The reaction Ru(EtCp)2 → C14H17Ru* + H* (by C-H scission; Ru(EtCp)2 = bis(ethylcyclopentadienyl)ruthenium) at a full inhibitor layer of thiophene (bound by thiophene → C4H4S*; 2.5 per nm²), less one molecule per cell, on Ru (0001), bare (surface cell area 1.57 nm²) was studied in optB88-vdW//r²SCAN+rVV10 (remark: not checked against measurements), where its energy of the adsorbed products relative to the separated reactants equals -0.65 eV.

the reaction CH3C(CH)CH2* → CH3C(CH)CH* + H* on Mo(110) was studied in r²SCAN+rVV10//rev-vdW-DF2 (remark: not checked against measurements), where its reaction energy with each species adsorbed separately equals -0.51 eV.

Within optB88-vdW//rev-vdW-DF2, H elimination from cyclo[CH2CHCHCHCHCH]* to give C6H6* and H* on the (0001) facet of Co (remark: not checked against measurements) is found to have a reaction energy with each species adsorbed separately of -0.56 eV.

The reaction Hf(OiPr)4 → C12H27HfO4* + H* (by C-H scission; Hf(OiPr)4 = tetraisopropoxohafnium) at a full inhibitor layer of aniline (bound by aniline → C6H6N* + ½ H2; 2.0 per nm²) on W (110), bare (surface cell area 1.48 nm²) was studied in optB88-vdW//r²SCAN+rVV10 (remark: not checked against measurements; no path to this product was searched), where its energy of the adsorbed products relative to the separated reactants equals -1.90 eV.